First-principles data

PBEsol ΔSCF on r2SCAN+rVV10 geometries run on amorphous SiO2 with 4.1 Si-CH3 per nm², surface O atom (bonded to 2 Si; 2.8 Å below the adsorbate-free surface's top heavy atom) beside reacted Cl2 (split into CH3Cl (with CH3 from the slab, with no bond to the surface) and Cl (on Si)), coverage 0.69 per nm² (remark: its lab check passed, but had no case like this; one small patch, and a learned potential made the glass; other products may be lower) finished: core-level O 1s binding energy (from the vacuum level of the adsorbate-free surface, calibrated to one measured line) = 537.35 eV, core-level O 1s binding-energy shift (relative to the substrate's own line) = 0.05 eV